Simulation summary

1. a single Au adatom at a close-packed step of Nb(110): transition-state theory on r2SCAN+rVV10 with PBEsol's prefactor (remark: this method missed its lab check on barriers; the program warned about an electronic state; the slab's magnetism may be an artefact) k<sub>terrace</sub> per path for hopping (T = 25 °C) 230000 s⁻¹, k<sub>terrace</sub> per path for hopping (T = 100 °C) 4.8e+06 s⁻¹, k<sub>terrace</sub> per path for hopping (T = 250 °C) 1.5e+08 s⁻¹, k<sub>terrace</sub> per path for hopping (T = 400 °C) 1e+09 s⁻¹
2. C diffusion along the Σ3 (111)[1-10] symmetric tilt grain boundary in bcc Mo: PBEsol (remark: the same calculation in r2SCAN missed its lab check) ΔE for moving the solute from its most stable bulk Mo site to the segregation site (negative = downhill) -2.40 eV
3. monoclinic IGZO in P2/m, no. 10, Hf<sub>In</sub>-V<sub>Ga</sub> complex, cations ordered, In site, first shell of 6 O with mean distance 2.19 Å, m<sub>tot</sub> = 3 μB at q = +3 and 2 μB at q = +2: HISS (remark: the same atoms are lower as another defect; the spin is unsure; an unsure charge correction) offset ΔQ of the potential energy curve minima for charge states +3 and +2 3.84 amu^½ Å, maximum atomic displacement between charge states +3 and +2 0.28 Å
4. otherwise clean Si(001)-(2×1), reaction AlCl2* → AlCl* + Cl* (decomposition of an adsorbed fragment; the group's Cl moves to a surface Si atom that is three or more bonds from its site) at neighbouring atoms of two dimers in one row (Si-AlCl2 and Si-Cl), 2.36 nm² supercell: RPBE//r2SCAN+rVV10 (remark: not checked against measurements; the surface rearranged as it relaxed) energy change of the reaction -0.02 eV, reaction energy (to the product, at the best site found) -0.15 eV
5. rutile titanium dioxide in P4<sub>2</sub>/mnm, no. 136, Os<sub>Ti</sub> defect, charge 0, spin 1, about D2h symmetry, nucleus: Os with 6 O at 1.95 to 2.01 Å, part of the defect and with the most spin: r2SCAN on HSE06 geometries (remark: transition-metal guests' couplings missed their lab check; the orbital term is left out, and may be large; the isotropic part lacks core polarization; in a test radical the isotropic part was over 25% off the all-electron value) dipolar hyperfine coupling constant T of ¹⁸⁹Os (A<sub>∥</sub> = A<sub>iso</sub> + 2T) 32.8 MHz
6. corundum (alumina), F<sub>O</sub>-F<sub>O</sub> complex, charge +1, spin 1/2, about C2 symmetry, nucleus: O with 4 Al at 1.86 to 2.03 Å, 1.86 Å from the atom with the most spin, mean of 2 alike: DD-PBE0 on HSE06 geometries (remark: this charge is never the stable one) a<sub>iso</sub>(¹⁷O) -62.9 MHz, ¹⁷O dipolar hyperfine coupling T (A∥ = a<sub>iso</sub> + 2T) -4.28 MHz, C<sub>Q</sub>(¹⁷O) 2.72 MHz, Voronoi spin population of the atom 0.036 electrons
7. wurtzite zinc oxide in P6<sub>3</sub>mc, no. 186, Na<sub>Zn</sub>-S<sub>O</sub> complex, charge +3, C1 but nearly Cs symmetry, local vibrational mode: the 2nd highest of 6 found about its light atoms, an asymmetric O-S-O stretch: r²SCAN (remark: its lab check passed, but had no case like this; further local modes may be missing) harmonic wavenumber 740 cm⁻¹, harmonic LVM frequency with the defect's S as S-34 instead of S-32 732 cm⁻¹
8. iPrOH adsorbed on fluorinated monoclinic ZrO2(-111), with 18.0 F per nm², coverage 0.75 per nm², intact: r2SCAN+rVV10 (remark: the surface is metastable, as it has a lower form; a bond of the surface opens) slab deformation energy 0.64 eV, adsorbate preparation energy 0.09 eV, adsorbate-slab interaction energy, excluding deformation energies -2.19 eV, non-local van der Waals contribution to the adsorption energy -0.33 eV
9. gas-phase dissociative ionization e⁻ + CrO2(OH)(OtBu) → CrO2(OH) + OtBu⁺ (rearranged) + 2 e⁻: ωB97M-V//ωB97X-D3(BJ) (remark: not checked against measurements; the double hybrid and the other functionals disagree) thermodynamic threshold energy at 0 K 8.74 eV
10. defective BaZrO<sub>3</sub> in the perovskite structure with 1 Ba vacancy and 1 Zr-site W per 8 f.u., stress-free R3m cell, most stable atomic arrangement found: r2SCAN+rVV10 (remark: not checked against measurements) oxygen character of the valence-band-edge states 0.99, W-projected weight of the conduction band edge 0.58, Zr-projected weight of the conduction band edge 0.21, O-projected weight of the conduction band edge 0.19
11. rocksalt magnesium oxide, Hf<sub>Mg</sub> defect, total spin moment of 1 μB in the +1 charge state and 2 μB in the 0 charge state: HSE06 (remark: such values missed their lab check) E<sub>rel</sub> (q = +1, from the q = 0 geometry) 1.26 eV, S<sub>HR</sub> in charge state +1, from the geometry of charge state 0 18, ħΩ (charge +1, +1/0 configuration coordinate) 65 meV, ħΩ (charge 0, +1/0 configuration coordinate) 65 meV, emission linewidth at 0 K for hole capture by the 0 charge state 0.70 eV
12. wurtzite gallium nitride, Ca<sub>Ga</sub>-In<sub>Ga</sub> complex, charge +1, spin 1, about Cs symmetry, nucleus: In with 4 N at 2.08 to 2.12 Å, part of the defect, 4.83 Å from the atom with the most spin: DD-PBE0 on HSE06 geometries C<sub>Q</sub>(¹¹⁵In) -72.4 MHz, Voronoi spin population of the atom 0.000 electrons
13. Ge(100)-(2×1), with one F on each dimer atom, etch step (*Ge)2(*GeF)GeF + H2O(g) + H2O(g) → (*Ge)2(*GeF)Ge(OH) + HF(g) + H2O(g) (H2O replacing F, with a second H2O as the proton's relay), 1.28 nm² cell: r2SCAN+rVV10 (remark: its k-points omit Γ, so the gap may be too wide) position of the slab's highest filled level prior to reaction, with the vacuum level set to zero -7.30 eV, vacuum-referenced lowest unoccupied eigenvalue of the slab prior to the step -5.94 eV, highest occupied eigenvalue of the reacted slab, referenced to the vacuum level, with no gas-phase products present -6.91 eV, lowest unoccupied orbital energy ε<sub>LUMO</sub> of the slab relative to E<sub>vac</sub> (post-step, any volatile product removed) -5.56 eV
14. cubic titanium nitride in Fm-3m, no. 225, Os<sub>i</sub> defect: RPBE on r2SCAN geometries (remark: not checked against measurements) dissolution energy of Os, referenced to bulk Os 10.27 eV
15. perfect crystal of fcc Cu, uniaxial tension normal to (117) at 0 K, lateral lattice fixed, no shear, minimal cell (slip suppressed): r²SCAN (remark: not checked against measurements) theoretical tensile strength from the maximum of the normal stress–strain curve 25.3 GPa
16. bixbyite-phase In<sub>2</sub>O<sub>3</sub>(111) after hydroxylation, with 3.4 OH/nm² in bridging positions, C atom (in CH3O; bonded to 3 H and O) of the adsorbed product of the step OH* + MeOH → OMe* + H2O, at a coverage of 0.56/nm²: r2SCAN ΔSCF on r2SCAN+rVV10 geometries (remark: the product may have lower forms) C 1s BE (vs. E<sub>vac</sub> of the adsorbate-free surface, one-point calibration to experiment) 290.44 eV